Calculated properties

At the r²SCAN level, Mg2AgAlS4 [I-42m] shows a G$_{Hill}$ of 21.44 GPa, an isotropic Young's modulus in the Voigt–Reuss–Hill (VRH) scheme of 57.93 GPa, an elastic tensor component C$_{11}$ of 84.12 GPa, an elastic tensor component C$_{12}$ of 56.68 GPa and an elastic tensor component C$_{13}$ of 56.64 GPa.